First-principles data

Compound & Space group & Case & Theory & Remark & ¹⁷⁷Hf HFC principal value A$_{ii}$ (lowest in magnitude) [MHz] & ¹⁷⁷Hf principal hyperfine coupling constant (middle by magnitude) [MHz] & ¹⁷⁷Hf A-tensor eigenvalue of largest magnitude [MHz] \\
\hline
monoclinic HfO2 & P21/c & Sc on Hf's site next to Ta on Hf's site, charge +1, spin 1/2, about C1 symmetry, nucleus: Hf with 7 O at 2.04 to 2.24 Å, 2.24 Å from the atom with the most spin & HSE06 & the isotropic part lacks core polarization & -13.1 & -13.9 & -15.4 \\